compound & symmetry & functional & cell volume per atom [Å³ per atom] \\
\hline
Fe3Co & P4/mmm & vdW-DF-C09 & 11.1 \\